| crystal | symmetry | system | method | remark | surface energy [J/m2] |
|---|---|---|---|---|---|
| orthorhombic PdNi₂P | #63 | (001) slab, 9.7 Å thick film | PET-OMat-S (machine-learned potential) | - | 1.79 |
| hexagonal Nb₄ZnSnC₂ | #187 | (112̄0) slab, 4.8 Å thick film | r2SCAN+D3(BJ) | - | 2.52 |
| orthorhombic InAlAsSb | #31 | (100) slab, 10.8 Å thick film | DFT (PBEsol) | - | 0.52 |
| trigonal Pt₇Ag₂ | #162 | (0001) slab, 13.8 Å thick film | r2SCAN+SOC | doubtful: it includes the strain energy of another functional's geometry | 1.41 |
| tetragonal MgZn₂WN₄ | #121 | (100) slab, 7.0 Å thick film | PET-OMat-S (machine-learned potential) | - | 2.06 |
| D0a MoNi₃ | - | (001) slab, 13.2 Å thick film | DFT (r2SCAN) | - | 2.90 |
| orthorhombic Cu₅In | #65 | (100) slab, 7.6 Å thick film | DFT (LDA) | doubtful: it includes the strain energy of another functional's geometry | 1.57 |
| tetragonal NpOs₂Si₂ | #139 | (100) slab, 4.1 Å thick film | DFT (PBEsol) | - | 2.40 |